DFT results

According to r²SCAN, MgHfZn2 [R3m] (remark: the magnetic order is undecided) has a highest magnetic moment on any atom of 0.61 μB, a J_s of 0.10 T, a magnitude of the spin polarisation of the Fermi-level density of states of 17 % and a lowest energy among non-FM spin configurations, referenced to FM of 0.0 meV per magnetic atom.